{"formula": "La₈CoIrPd₂", "sg": "P2/m, no. 10", "xc": "r2SCAN", "average Bader charge of La [e]": 1.03, "average Bader charge of Co [e]": -1.88, "average Bader charge of Ir [e]": -2.35, "average Bader charge of Pd [e]": -1.99}
{"formula": "Sr₄PaNp₃N₈", "sg": "R-3m, no. 166", "xc": "r2SCAN", "average Bader charge of Sr [e]": 1.41, "average Bader charge of Pa [e]": 2.42, "average Bader charge of Np [e]": 1.99, "average Bader charge of N [e]": -1.76}
{"formula": "BaGeSe₃", "sg": "Cmce, no. 64", "xc": "r2SCAN+rVV10", "average Bader charge of Ba [e]": 1.48, "average Bader charge of Ge [e]": 1.02, "average Bader charge of Se [e]": -0.83}
{"formula": "ScHf₂Co₂", "sg": "P4/mbm, no. 127", "xc": "r2SCAN", "average Bader charge of Sc [e]": 1.25, "average Bader charge of Hf [e]": 1.12, "average Bader charge of Co [e]": -1.74}